Calculated properties

BEEF-vdW gives Bi substituting for Nb in TaNbMo2S8 (Pmm2) (1 in 4) a substitution energy of 4.45 eV.
DFT (LDA) predicts that a neutral Ga vacancy in InGa2Al5N8 (P-4m2) (32-atom cell) has a net spin moment of the cell of 3 μB and a largest spin moment on one atom of 0.237 μB.